Computed values

1. chalcopyrite ZnGeP2 (I-42d), neutral Zn vacancy, 40-atom cell: DFT (PBEsol) largest single-site spin moment (m_max) 0.000 Bohr magnetons